Simulation summary

Calculations on B$_4$Ca$_2$Fe$_4$NO [Cmmm] with r2SCAN yield a magnetic moment of 0.48 μ_B/atom.
With r2SCAN, we obtain for inverse Heusler CoMn$_2$Si [F-43m] (remark: doubtful) a magnetic moment of 0.75 μ_B/atom.